Simulation summary

crystal & space group & case & theory & remark & result \\
\hline
CaAu$_{2}$In & #225 & substitutional Ga on the Au site, 1 in 16 & DFT (LDA) & doubtful: it includes the strain energy of another functional's geometry & ΔE$_{sub}$ 0.5 eV \\
Y$_{2}$IrNi & #11 & (100) facet, 10.4 Å film & optPBE-vdW & doubtful: it includes the strain energy of another functional's geometry & γ$_{surf}$ 1.1 J m⁻² \\